hexagonal titanium diboride, Ne<sub>i</sub> center | r2SCAN | binding energy of one added Ne atom -10.67 eV | volume that one added Ne atom takes up 15.2 Å³ | change of the cell's net moment with one Ne atom added 0.00 μB